Simulation summary

Compound  System  Functional  Mean In-C bond length [Å]  Shortest intermolecular H-H contact [Å]  Shortest intermolecular C-H contact [Å]  Shortest intermolecular Si-H contact [Å]  Shortest intermolecular In-In contact [Å]
solid In(CH2SiMe3)3 (CH2SiMe3 has SMILES C[Si](C)(C)[CH2-])  molecular solid, P-1, 2 f.u. per primitive cell  rev-vdW-DF2  2.208  2.13  2.87  3.50  3.40